Computed values

Calculations on Ni3BaP2 (No. 12) with DFT-PBEsol (remark: without LO-TO splitting) yield a highest zone-center phonon of 402 cm⁻¹.

Calculations on VPd11 (Cmmm) with DFT-PBEsol (remark: without LO-TO splitting) yield a highest zone-center phonon of 235 cm⁻¹.

Calculations on Al2NiPd3Zr2 (No. 156) with MACE-MPA-0 (machine-learned potential) (remark: without LO-TO splitting) yield a highest zone-center phonon of 317 cm⁻¹.

With PET-OMAD-S (machine-learned potential), we obtain for RhLaGe (No. 109) (remark: doubtful: it relaxed to a cell whose proportions differ from the given one's by over 8%; without LO-TO splitting) a highest zone-center phonon of 227 cm⁻¹.

With DFT-r2SCAN, we obtain for ordered In0.6Al0.4P (No. 12) (remark: without LO-TO splitting) a highest zone-center phonon of 288 cm⁻¹.

With DFT-PBEsol, we obtain for CoAuS2 (No. 194) (remark: without LO-TO splitting) a highest zone-center phonon of 439 cm⁻¹.

Calculations on HgCd4SeTe4 (No. 44) with Stillinger-Weber (force field) (remark: without LO-TO splitting) yield a highest zone-center phonon of 224 cm⁻¹.

Calculations on Co2Fe2Mn3 (No. 160) with MACE-MPA-0 (machine-learned potential) (remark: without LO-TO splitting) yield a highest zone-center phonon of 249 cm⁻¹.

Calculations on Hf6Al2N (Fm-3m) with DFT-PBEsol (remark: without LO-TO splitting) yield a highest zone-center phonon of 522 cm⁻¹.

With SevenNet-l3i5 (machine-learned potential), we obtain for MgNi6In5 (C2/m) (remark: without LO-TO splitting) a highest zone-center phonon of 242 cm⁻¹.

Calculations on Nb2Y2C3 (No. 12) with DFT-PBEsol (remark: without LO-TO splitting) yield a highest zone-center phonon of 625 cm⁻¹.

Calculations on PdPtZrMg (No. 216) with DFT-PBEsol (remark: without LO-TO splitting) yield a highest zone-center phonon of 271 cm⁻¹.

Calculations on AlAg4Au (No. 65) with WC (remark: without LO-TO splitting) yield a highest zone-center phonon of 210 cm⁻¹.

With EAM (force field), we obtain for TaW3 (Immm) (remark: without LO-TO splitting) a highest zone-center phonon of 219 cm⁻¹.

Calculations on Al2AgSrSi (No. 44) with DFT-PBEsol (remark: without LO-TO splitting) yield a highest zone-center phonon of 382 cm⁻¹.

Calculations on SnGa2Au2Sr (No. 164) with DFT-PBEsol (remark: without LO-TO splitting) yield a highest zone-center phonon of 169 cm⁻¹.

With DFT-PBEsol, we obtain for In2HgCu2S5 (No. 8) (remark: without LO-TO splitting) a highest zone-center phonon of 333 cm⁻¹.

Calculations on Y3Sb2S (P-3m1) with PET-OMat-S (machine-learned potential) (remark: without LO-TO splitting) yield a highest zone-center phonon of 232 cm⁻¹.

With PET-OMat-S (machine-learned potential), we obtain for CoFe4Mn2 (No. 160) (remark: without LO-TO splitting) a highest zone-center phonon of 262 cm⁻¹.

With DFT-PBEsol, we obtain for YH2Cl (No. 191) (remark: without LO-TO splitting) a highest zone-center phonon of 1315 cm⁻¹.

With DFT-PBEsol, we obtain for Hf5CN4 (No. 12) (remark: without LO-TO splitting) a highest zone-center phonon of 631 cm⁻¹.

Calculations on Al3CuPt (No. 156) with EAM (force field) (remark: doubtful: it relaxed to a cell whose proportions differ from the given one's by over 8%; without LO-TO splitting) yield a highest zone-center phonon of 332 cm⁻¹.

With DFT-PBEsol, we obtain for CuNi2Hf (No. 139) (remark: without LO-TO splitting) a highest zone-center phonon of 218 cm⁻¹.

With PET-OMAD-S (machine-learned potential), we obtain for Zn2Ag5Ba (No. 71) (remark: without LO-TO splitting) a highest zone-center phonon of 205 cm⁻¹.